{"compound": "Ti8MoSi3C3", "space_group": "P1", "system": "close pair", "method": "r2SCAN", "minimum Mo–Mo separation [Å]": 3.013}
{"compound": "Ti2C", "space_group": "I41/amd", "system": "Na substituting for Ti, 1 in 16", "method": "r2SCAN-L", "N(E) within ~0.4 eV of EF [states/eV per atom]": 0.615}
{"compound": "orthorhombic indium bismuthide (InBi)", "space_group": "Pmmn, orthorhombic", "system": "(010) facet, d_slab = 11.3 Å", "method": "PBEsol", "remark": "doubtful", "N(E) within ~0.2 eV of EF [states/eV per atom]": 0.568}
{"compound": "CsAsH2", "space_group": "Cm", "system": "(010) surface, 8.9 Å film", "method": "WC", "remark": "doubtful: it includes the strain energy of another functional's geometry", "γ_surf [J m-2]": 0.15}
{"compound": "HfTi2Se6", "space_group": "P-31m", "system": "sheet, 2 layers", "method": "r2SCAN+D3(BJ)", "cleavage energy Ecl [J m-2]": 0.41}
{"compound": "tetragonal Ba5Mg (110) surface", "space_group": "P4/mmm, tetragonal", "system": "d_slab = 9.2 Å", "method": "HISS", "remark": "doubtful: it includes the strain energy of another functional's geometry", "γ_surf [J m-2]": 0.31}
{"compound": "triclinic SrAg2SiTe3Se", "space_group": "P1, triclinic", "method": "SG4", "volume [A^3/atom]": 27.5}
{"compound": "trigonal Pt2Al3", "space_group": "P-3m1, trigonal", "system": "Mg_Pt defect, site fraction 1/18", "method": "r2SCAN-L", "remark": "doubtful: it includes the strain energy of another functional's geometry", "substitutional energy [eV]": 2.96}
{"compound": "cubic calcium gallate (CaGa2O4)", "space_group": "Fd-3m, cubic", "system": "Na_Ca defect, site fraction 1/4", "method": "PBEsol", "calculated maximum bandgap in the neighbourhood of the Fermi energy [eV]": 2.716, "calculated energy gap between occupied and unoccupied states [eV]": 0.000}
{"compound": "monoclinic Cs2MoO2S2", "space_group": "C2/c, monoclinic", "method": "PBEsol", "E_form [eV/atom]": -1.59}
{"compound": "trigonal InGa2N2As", "space_group": "P3m1, trigonal", "system": "Vac_N^× defect (next to 4 Ga), calculated in a cell of 48 atoms", "method": "HSE06", "calculated energy gap between occupied and unoccupied states [eV]": 0.000}
{"compound": "tetragonal BaAg2InSe4", "space_group": "I-42m, tetragonal", "system": "Vac_Ba^× defect, 32-atom host supercell, chemical potentials taken from the elemental phases", "method": "r2SCAN+SOC", "remark": "doubtful: it includes the strain energy of another functional's geometry", "E_form [eV]": 6.69}